First-principles data

rhombohedral MoAl<sub>5</sub> (space group No. 167), point defect Ga<sub>Al</sub> (next to 9 Al and 3 Mo), 3.33% Ga doping by r2SCAN → average DOS within approximately ±0.4 eV of the Fermi level 0.230 states/eV per atom
trigonal Co<sub>2</sub>NiAg (space group No. 156), point defect Cu<sub>Ni</sub> (site 2 of 2), 25% Cu doping by PBEsol (remark: doubtful) → average DOS within approximately ±0.4 eV of the Fermi level 1.041 states/eV per atom, near-E<sub>F</sub> spin polarization -66.73 %, total spin moment m<sub>s</sub> of the cell 15.38 Bohr magnetons
L12 Pt3Zn (space group Pm-3m), Ir substituting for Pt, 1 in 24 by PBEsol → average DOS within approximately ±0.4 eV of the Fermi level 0.753 states/eV per atom
fluorite-type AuIn<sub>2</sub>, point defect Si<sub>In</sub>, 1-in-16 replacement by r2SCAN → average DOS within approximately ±0.4 eV of the Fermi level 0.312 states/eV per atom
tetragonal ordered Sn<sub>0.5</sub>Ge<sub>0.5</sub> (space group No. 129) by PBE → average DOS within approximately ±0.4 eV of the Fermi level 0.499 states/eV per atom
orthorhombic MgScB<sub>4</sub> (space group No. 47), neutral point defect v<sub>B</sub> (site 2 of 2), calculated in a cell of 24 atoms by PBEsol → average DOS within approximately ±0.4 eV of the Fermi level 0.260 states/eV per atom
HfNbC2 (space group R-3m) by revTPSS → average DOS within approximately ±0.4 eV of the Fermi level 0.303 states/eV per atom
tetragonal MnNi<sub>3</sub>Al<sub>4</sub> (space group No. 123), point defect Ge<sub>Al</sub> (8-fold site), 25% Ge doping by r2SCAN → average DOS within approximately ±0.4 eV of the Fermi level 0.419 states/eV per atom, near-E<sub>F</sub> spin polarization -3.55 %, total spin moment m<sub>s</sub> of the cell 2.891 Bohr magnetons, maximum site-projected spin moment 3.128 Bohr magnetons